Simulation summary

Formula, Symmetry, System, Theory, Remark, Surface energy γ [J/m²]
rhombohedral ZnCd2BeS4, R3m, "(11-20)-oriented surface, 7.7 Å thick film", vdW-DF2, doubtful: it includes the strain energy of another functional's geometry, 0.24